Calculated properties

When a Si dangling bond with threefold C back-bonding near the nitrided SiO$_2$/4H-SiC interfaces on the polar c-plane faces (0.7 Å into the 4H-SiC from interface 1, the Si face, (0001), of 4H-SiC against nitrided SiO2, total charge 0, reaction: Si• + H2S → Si-SH + H) is calculated with r2SCAN (remark: one path at one site in one model; the bonds that change differ from those named; a doubtful saddle; no saddle lies above both ends; not checked against measurements), the forward barrier height is 0.19 eV.